When Tl₂H₂Se in No. 12 is calculated with r²SCAN+rVV10 shifted to the HSE06 gap, the RI at 589 nm (close to the ab-plane normal) is 2.66, the refractive index at 589 nm for light polarized along b is 3.05 and the refractive index for 589 nm light polarised at an angle of 7° to the a-axis is 3.08.
When C8H11N5O4 in P-1 is calculated with r²SCAN+rVV10 shifted to the HSE06 gap, the refractive index for 589 nm light polarised at an angle of 29° to the a-axis is 1.49, the real part of the refractive index at 589 nm with the electric field 42° off the b axis is 1.76 and the n (λ = 589 nm, E at 41° to c) is 2.00.
We ran r²SCAN+rVV10 shifted to the HSE06 gap on chalcopyrite In₀.₅Al₀.₅As and found that its n(E ⊥ c) at 589 nm is 3.54 and its index of refraction for c-polarized light (589 nm) is 3.47.
We ran r²SCAN+rVV10 shifted to the HSE06 gap on RbCuPtCl₆ in No. 149 and found that its n(E ⊥ c) at 589 nm is 2.02 and its index of refraction for c-polarized light (589 nm) is 1.89.
We ran r²SCAN shifted to the HSE06 gap on BaAgCrSe₃ in No. 11 and found that its principal refractive index at 589 nm (axis close to the bc-plane normal) is 3.42, its n (λ = 589 nm, E at 4° to c) is 3.59 and its refractive index at 589 nm for light polarized along b is 3.92.
When Sr3Th2ZrP6 in C2/m is calculated with r²SCAN+rVV10 shifted to the HSE06 gap, the refractive index at 589 nm normal to the ab plane is 3.13, the refractive index at 589 nm for light polarized along b is 3.92 and the real part of the refractive index for E ∥ a at 589 nm is 4.01.
We ran r²SCAN+rVV10 shifted to the HSE06 gap on MgAs₂Se₄ in No. 166 and found that its n(E ⊥ c) at 589 nm is 5.77 and its index of refraction for c-polarized light (589 nm) is 4.48.
We ran r²SCAN shifted to the HSE06 gap on BaPm₂F₈ in No. 12 and found that its n (λ = 589 nm, E at 32° to c) is 1.55, its refractive index for 589 nm light polarised at an angle of 21° to the a-axis is 1.56 and its refractive index at 589 nm for light polarized along b is 1.57.
When manganese cordierite Mn₂Al₄Si₅O₁₈ is calculated with r²SCAN+U shifted to the HSE06 gap, the real part of the refractive index for E ∥ a at 589 nm is 1.55, the refractive index at 589 nm for light polarized along b is 1.55 and the index of refraction for c-polarized light (589 nm) is 1.53. Experimentally, it has a refractive index of 1.537 (cordierite, single crystal, at 589 nm, least principal value).
We ran r²SCAN shifted to the HSE06 gap on Ba2Y(CO3)2F3 in Pbcn and found that its real part of the refractive index for E ∥ a at 589 nm is 1.67, its refractive index at 589 nm for light polarized along b is 1.63 and its index of refraction for c-polarized light (589 nm) is 1.68.
When AgGaCl5 in C2/c is calculated with r²SCAN+rVV10 shifted to the HSE06 gap, the n (λ = 589 nm, E at 24° to c) is 1.56, the refractive index for 589 nm light polarised at an angle of 45° to the a-axis is 2.12 and the refractive index at 589 nm for light polarized along b is 2.26.
When KHgAuS₂ in No. 13 is calculated with r²SCAN+rVV10 shifted to the HSE06 gap, the real part of the refractive index for E ∥ a at 589 nm is 2.52, the refractive index at 589 nm for light polarized along b is 2.53 and the refractive index at 589 nm normal to the ab plane is 2.64.
When Bi₆O₇Cl₃F in No. 62 is calculated with r²SCAN shifted to the HSE06 gap, the real part of the refractive index for E ∥ a at 589 nm is 2.30, the refractive index at 589 nm for light polarized along b is 2.41 and the index of refraction for c-polarized light (589 nm) is 2.30.
We ran r²SCAN+rVV10 shifted to the HSE06 gap on C3F4 in Pbcn and found that its real part of the refractive index for E ∥ a at 589 nm is 1.56, its refractive index at 589 nm for light polarized along b is 1.53 and its index of refraction for c-polarized light (589 nm) is 1.56.
We ran r²SCAN shifted to the HSE06 gap on Zr2Pd2AlSb in I-42d and found that its n(E ⊥ c) at 589 nm is 4.99 and its index of refraction for c-polarized light (589 nm) is 5.46.
When MnPSe3 in R-3 is calculated with r²SCAN+rVV10 shifted to the HSE06 gap, the n(E ⊥ c) at 589 nm is 3.15 and the index of refraction for c-polarized light (589 nm) is 2.58.